Simulation summary

Q: What does SevenNet-l3i5 (machine-learned potential) give for ZrRuZnIn [F-43m]?
A: The softest optical mode frequency at q = 0 (negative if unstable) is 88.07 cm^-1.

Task: estimate the PET-OMat-S+D3(BJ) (machine-learned potential) result for orpiment (As2S3) [P21/c].
Answer: softest optical mode frequency at q = 0 (negative if unstable) 25.81 cm^-1

Q: What does GGA-PBEsol give for Ti2Cu [P21/m]?
A: The softest optical mode frequency at q = 0 (negative if unstable) is 62.14 cm^-1.

Q: What does vdW-DF2 give for Mg3SnO [Pm-3m]?
A: The softest optical mode frequency at q = 0 (negative if unstable) is 132.0 cm^-1.